First-principles data

BiLi$_{2}$AsO$_{6}$ (space group P4/m, No. 83) / WC (remark: doubtful: it includes the strain energy of another functional's geometry) / formation energy per atom: -1.0 eV atom⁻¹
Sc2LaAlO6 (space group R3) / DFT (PBE) / formation energy per atom: -3.3 eV atom⁻¹
Nb$_{2}$SrBaO$_{6}$ (space group Fm$\bar{3}$m, No. 225) / SevenNet-0 (machine-learned potential) / formation energy per atom: -2.8 eV atom⁻¹
NbTaZrSi$_{6}$ (space group P2, No. 3) / DFT (PBEsol) / formation energy per atom: -0.6 eV atom⁻¹
RuTiBa$_{2}$O$_{6}$ (space group Pmm2, No. 25) / DFT (PBEsol) / formation energy per atom: -2.6 eV atom⁻¹
Hf$_{5}$Ge$_{3}$ (space group P6$_{3}$/mcm, No. 193) / PET-OMat-S (machine-learned potential) / formation energy per atom: -0.7 eV atom⁻¹
Mn3S2Te (space group P3m1) / r2SCAN meta-GGA (remark: not the ground state; doubtful: it includes the strain energy of another functional's geometry) / formation energy per atom: -0.8 eV atom⁻¹
Ga$_{3}$N$_{2}$P (space group Imm2, No. 44) / DFT-LDA / formation energy per atom: -0.5 eV atom⁻¹
Ga$_{2}$TeSe (space group P3m1, No. 156) / MACE-MPA-0+D3(BJ) (machine-learned potential) / formation energy per atom: -0.4 eV atom⁻¹
AlAgRuTa (space group F$\bar{4}$3m, No. 216) / DFT (PBEsol) (remark: doubtful: it includes the strain energy of another functional's geometry) / formation energy per atom: -0.1 eV atom⁻¹
AlSc$_{2}$YN$_{4}$ (space group Cmme, No. 67) / PET-OMAD-S+D3(BJ) (machine-learned potential) / formation energy per atom: -1.8 eV atom⁻¹
Al$_{2}$MoKF$_{6}$ (space group Fm$\bar{3}$m, No. 225) / DFT-LDA (remark: doubtful: it includes the strain energy of another functional's geometry) / formation energy per atom: -2.0 eV atom⁻¹
YScN$_{2}$ (space group C2, No. 5) / DFT (PBE) / formation energy per atom: -1.7 eV atom⁻¹
In3GaAs3Sb (space group Pmm2) / MACE-MPA-0 (machine-learned potential) / formation energy per atom: -0.2 eV atom⁻¹
AlYO$_{3}$ (space group R$\bar{3}$c, No. 167) / DFT (PBE) (remark: doubtful: it includes the strain energy of another functional's geometry) / formation energy per atom: -3.3 eV atom⁻¹ [measured: AlYO3 (perovskite, Pnma): formation enthalpy = -1813.4 kJ/mol (298 K)]
Mg2SnSiN4 (space group I-4) / DFT (PBE) (remark: doubtful: it includes the strain energy of another functional's geometry) / formation energy per atom: -0.7 eV atom⁻¹